Crystal	Space group	Case	Theory	Remark	Result	experiment
Pb3Se2Te	#71	(001) surface, 19.8-Å-thick slab	LDA	-	E_vac − E_VBM 4.72 eV	-
GeSiO4	Cmmm	(010) surface, 12.3 Å film	GGA-PBEsol	-	E_vac − E_VBM 7.82 eV	-
MgZnCd4O6	P3m1	-	GGA-PBE	-	E_f -1.30 eV per atom	-
V2AlC MAX phase	#194	substitutional B on the C site, 1 of 8 replaced	PET-MAD-S 1.6 (machine-learned potential)	-	substitution energy E_sub 0.94 eV	-
Al4Ga2NP2As3	#8	-	r²SCAN	-	conduction-band effective mass 0.15 m0	-
SnSi3	R3m	-	LDA	doubtful: the gap is so narrow that the bands may be crossed or inverted	calculated band gap E_g 0.10 eV	-
LiH	Fm-3m	(001) surface, 22.1 Å film	RPBE	-	surface formation energy 0.23 J/m^2	-
MgTi2O4	#141	neutral Mg monovacancy, supercell size: 28 atoms	GGA-PBEsol	-	D(E) averaged from about 0.4 eV below to about 0.4 eV above E_F 0.493 states/eV per atom	-
HfPtS4	#10	2D form, N = 2 layers	HSE	doubtful: the cells may differ in a second way, such as a distortion that only some of them made, so their differences needn't come from the stated change	E_vac − E_VBM 6.63 eV	-
ZrTi3O8	#65	-	GGA-PBE	-	E_f -3.09 eV per atom	-
Ge2Sb2Te5	P-1	(100) surface, 10.2 Å film	HSE	-	calculated minimum direct band gap 0.788 eV	bulk Ge2Sb2Te5 (hexagonal, P-3m1): optical gap 0.5 eV
layered LiCoO2	R-3m	(11-20) surface, 8.5 Å film	LDA	-	WF 4.76 eV	LiCoO2 (R-3m): work function 4.36 eV (p-type)
hexagonal PtPb	-	(10-10) surface, 3.7-Å-thick slab	GGA-PBE	-	calculated band gap E_g 0.00 eV	-
TiSiC2	#156	substitutional Sb on the Si site (site 4 of 4), 1 of 12 replaced	r²SCAN	-	calculated largest spacing between adjacent energy levels near the Fermi level 1.066 eV; calculated electronic gap between occupied and empty levels 0.000 eV	-
InSb3Se2STe3	-	sheet	GGA-PBE	doubtful	CBM depth below vacuum 4.72 eV	-
tetragonal Mn2As	-	(001) surface, 6.3-Å-thick slab	GGA-PBE	-	WF 3.79 eV	-
Ag2NiSn	P4/nmm	Cd substituting for Ag (13-fold site), 6.25% Cd	LDA	-	D(E) averaged from about 0.4 eV below to about 0.4 eV above E_F 0.457 states/eV per atom	-
Zn2SeTe	#160	-	r²SCAN	-	lattice constant a 4.170 Å; lattice parameter c 20.41 Å; density 5.467 g/cm3; average nearest-neighbor distance 2.504 Å; separation of the closest pair of atoms 2.451 Å	-
Pt5NiGe3Si	Amm2	(010) surface, 5.2 Å film	GGA-PBEsol	-	surface formation energy 1.42 J/m^2	-
Sn2Ge6S3Se5	#6	2D form, N = 2 layers	GGA-PBE	doubtful: the reference from which the result counts may be unsound	E_vac − E_VBM 4.66 eV	-
MnFe2	#69	(001) surface, 12.1-Å-thick slab	GGA-PBE	-	average nearest-neighbor distance 2.419 Å; slab thickness between the outermost nuclei 9.955 Å; separation of the closest pair of atoms 2.411 Å	-
PtSn4	#68	-	GGA-PBE	doubtful: it includes the strain energy of another functional's geometry	E_f -0.26 eV per atom	-
HfO2	Pbca	(001) surface, 5.1 Å film	optB88-vdW	-	CBM depth below vacuum 4.43 eV	HfO2 (phase not stated): electron affinity 2.7 eV
CoNiSi2	#31	(010) surface, 5.1-Å-thick slab	r²SCAN	doubtful: it includes the strain energy of another functional's geometry	surface formation energy 2.77 J/m^2	-